monoclinic Sr3In4Ga2 (010) [C2/m], thickness t = 4.9 Å
functional: r²SCAN+SOC
remark: doubtful: it includes the strain energy of another functional's geometry
E_surf: 0.7 J m-2

Hf3MnN [Cmcm], (110) surface, 12.4 Å film
functional: DFT (PBEsol)
E_surf: 2.3 J m-2

tetragonal Ti2Mo2Ru (110) [I4/mmm], thickness t = 8.7 Å
functional: r2SCAN meta-GGA
E_surf: 2.7 J m-2

orthorhombic Li5NBr2 (010) [Immm], thickness t = 9.0 Å
functional: r2SCAN meta-GGA
remark: doubtful: it includes the strain energy of another functional's geometry
E_surf: 0.4 J m-2

tetragonal ScSbTe (100) [I4/mmm], thickness t = 4.1 Å
functional: SCAN+rVV10
remark: doubtful: it includes the strain energy of another functional's geometry
E_surf: 0.5 J m-2

monoclinic TiNbSi4 (100) [C2/m], thickness t = 20.4 Å
functional: mBEEF
remark: doubtful: it includes the strain energy of another functional's geometry
E_surf: 1.6 J m-2

cubic LaYAgZn (110) [F-43m], thickness t = 10.3 Å
functional: HSE06 hybrid DFT
remark: doubtful: it includes the strain energy of another functional's geometry
E_surf: 0.9 J m-2

orthorhombic Cu2GeSSe2 (100) [Cmc21], thickness t = 11.5 Å
functional: HSEsol+SOC
remark: doubtful: it includes the strain energy of another functional's geometry
E_surf: 0.2 J m-2

monoclinic Pt3Ge2Si2 (001) [C2/m], thickness t = 14.9 Å
functional: r2SCAN meta-GGA
E_surf: 1.3 J m-2

tetragonal SrPdSb (100) [I41md], thickness t = 11.2 Å
functional: HSE06 hybrid DFT
remark: doubtful: it includes the strain energy of another functional's geometry
E_surf: 0.9 J m-2

Ti3AsSe3 [P63/m], (11-20) surface, 9.8 Å film
functional: WC
remark: doubtful: it includes the strain energy of another functional's geometry
E_surf: 1.1 J m-2

tetragonal Ti4MoN4 (001) [I4/m], thickness t = 8.4 Å
functional: PET-OMat-S (machine-learned potential)
E_surf: 1.3 J m-2

cubic BaAgAlH6 (110) [F-43m], thickness t = 5.4 Å
functional: DFT (PBEsol)
E_surf: 0.3 J m-2

La2Au4Ag3 [Fmmm], (001) surface, 14.5 Å film
functional: DFT (PBEsol)
E_surf: 1.0 J m-2

rhombohedral CoNi2Al4 (0001) [R-3m], thickness t = 12.9 Å
functional: r²SCAN+rVV10
E_surf: 1.9 J m-2

rhombohedral Mg2YCu2Ge2 (11-20) [R-3m], thickness t = 10.5 Å
functional: DFT (PBEsol)
E_surf: 1.2 J m-2

TaSn2 [Fddd], (010) surface, 4.9 Å film
functional: r²SCAN+SOC
remark: doubtful: it includes the strain energy of another functional's geometry
E_surf: 1.2 J m-2

monoclinic RbSnCl3 (100) [P21/m], thickness t = 5.5 Å
functional: PBEsol+D3
remark: doubtful: it includes the strain energy of another functional's geometry
E_surf: 0.3 J m-2

trigonal Rh2Pt (0001) [P-3m1], thickness t = 13.2 Å
functional: WC
remark: doubtful: it includes the strain energy of another functional's geometry
E_surf: 2.6 J m-2

hexagonal HfZr2TiN4 (11-20) [P-6m2], thickness t = 4.6 Å
functional: r²SCAN+SOC
remark: doubtful: it includes the strain energy of another functional's geometry
E_surf: 2.6 J m-2

LaVN2 [P3121], (10-10) surface, 6.4 Å film
functional: DFT (PBEsol)
E_surf: 1.6 J m-2

tetragonal Ba2Ag3Se2S2 (100) [I4/mmm], thickness t = 7.1 Å
functional: BEEF-vdW
remark: doubtful: it includes the strain energy of another functional's geometry
E_surf: 0.4 J m-2

orthorhombic Pt3Si (100), thickness t = 5.5 Å
functional: HSE06 hybrid DFT
remark: doubtful: it includes the strain energy of another functional's geometry
E_surf: 1.8 J m-2

La3Pt2In3 [P-62m], (10-10) surface, 6.7 Å film
functional: r2SCAN meta-GGA
E_surf: 1.1 J m-2

rhombohedral Sc4Pd2Ag (0001) [R-3m], thickness t = 22.2 Å
functional: r²SCAN+rVV10
E_surf: 1.2 J m-2

Sc2SbSe [R-3m], (11-20) surface, 9.9 Å film
functional: MACE-MPA-0 (machine-learned potential)
E_surf: 0.8 J m-2

tetragonal YScSb (100) [P4/nmm], thickness t = 8.6 Å
functional: MACE-MPA-0 (machine-learned potential)
E_surf: 1.0 J m-2

Pb2SeTe [I41/amd], (100) surface, 6.3 Å film
functional: DFT (PBEsol)
E_surf: 0.2 J m-2

GeSiC2 [Ama2], (100) surface, 7.9 Å film
functional: r2SCAN meta-GGA
E_surf: 0.2 J m-2

tetragonal CaMoO4 (110) [I41/amd], thickness t = 10.4 Å
functional: r²SCAN+rVV10
E_surf: 0.7 J m-2

Mn2Fe3Pd [C2/m], (010) surface, 5.3 Å film
functional: HSE06 hybrid DFT
remark: doubtful: it includes the strain energy of another functional's geometry
E_surf: 0.8 J m-2

hexagonal Co5Al (10-10) [P-62m], thickness t = 7.4 Å
functional: DFT (PBEsol)
E_surf: 2.9 J m-2